Calculated properties

Compound	Theory	Signed vertical distance of Ir above the clean slab's top atoms [Å]	Distance of Ir from the ideal lattice position [Å]	Minimum Ir–Al interatomic distance [Å]	Minimum Ir–Rh interatomic distance [Å]	Bader net atomic charge Q(Ir) [e]	Maximum atomic displacement d_max in the host [Å]
RhAl(110) slab with one Ir atom substituted at the Rh site 2.3 Å below its Al/Rh-terminated surface	rev-vdW-DF2	-2.25	0.00	2.55	2.96	-2.31	0.01